First-principles data

ScNbSi (I4/mmm, No. 139); r2SCAN meta-GGA; volume 18.5 Å³/atom
Cr3Nb5Se20 (Pm, No. 6); r2SCAN+rVV10; volume 22.0 Å³/atom
Rh2In3 (P-3m1, No. 164); DFT (PBEsol); volume 18.9 Å³/atom
MAX-phase V2GaC; r2SCAN meta-GGA; volume 11.8 Å³/atom